First-principles data

Compound & Symmetry & Method & Shortest Zr–Se distance [Å] & Shortest Zr–Sn distance [Å] & Distance between nearest zirconium atoms [Å] \\
\hline
hexagonal Zr5Sn3Se & P63/mcm & r2SCAN meta-GGA & 2.72 & 2.94 & 3.03 \\